Computed values

polar orthorhombic (Pca21) HfO2 with Lu on 12.5% of the cation sites and Nb on 12.5% of the cation sites, stress-free, one quasi-random Hf24Lu4Nb4O64 cell
functional: DFT-PBEsol
mean strain-clamped static permittivity, electronic plus ionic: 24.4
ε$_{aa}$(0) at fixed strain, a being the long axis: 21.8
static relative permittivity ε$_r$ along the b axis at constant strain: 27.1
ε$_c$ at fixed strain (static, polar axis): 24.2

HfO$_2$ (polar orthorhombic Pca2₁) doped with Gd on 6.25% of the cation sublattice and charge-balanced by vacancies on 1.56% of O sites, (001)-oriented film at +2% biaxial strain, single Hf$_{30}$Gd$_2$O$_{63}$ special quasirandom structure
functional: DFT (r2SCAN)
remark: not checked against measurements
mean strain-clamped static permittivity, electronic plus ionic: 24.8
static relative permittivity ε$_r$ along the film normal at constant strain: 26.0
average high-frequency dielectric constant ε$_∞$: 4.64
ε$_{aa}$(0) at fixed strain, a being the long axis: 20.5
static relative permittivity ε$_r$ along the b axis at constant strain: 28.0
ε$_c$ at fixed strain (static, polar axis): 26.0